Simulation summary

LAK ΔSCF on r²SCAN geometries predicts that the nearest metal to an H on metal at an O vacancy holding one H (charge -1; with two electrons trapped on metals) in amorphous In-Ga-Zn-O (In:Ga:Zn = 4:2:3) (remark: not checked against measurements; a learned potential made the glass; most sites may ionize in a larger cell; some sites include a lasting rearrangement of the glass; most sites are probably less stable than at charge +1) has an In 3d XPS BE shift variability between sites where the probed atom is In (1 SD, n = 5) of 0.31 eV.
LAK ΔSCF on r²SCAN geometries predicts that the metal atom (of those within 4 Å) whose 1s level changes most at interstitial H (charge +1) in amorphous In-Ga-Zn-O (In:Ga:Zn = 5:1:3) (remark: not checked against measurements; a learned potential made the glass; some sites include a lasting rearrangement of the glass) has an In 3d XPS BE shift variability between sites where the probed atom is In (1 SD, n = 8) of 0.27 eV.
r²SCAN ΔSCF predicts that a metal with a share of the trapped electrons at an O vacancy holding one H (charge -1; with two electrons trapped on metals) in a-InGaZnO₄ model prepared by cooling at 3 K/ps (remark: not checked against measurements; a learned potential made the glass; some sites may ionize in a larger cell; some sites include a lasting rearrangement of the glass; most sites are probably less stable than at charge +1) has an In 3d XPS BE shift variability between sites where the probed atom is In (1 SD, n = 16) of 0.19 eV.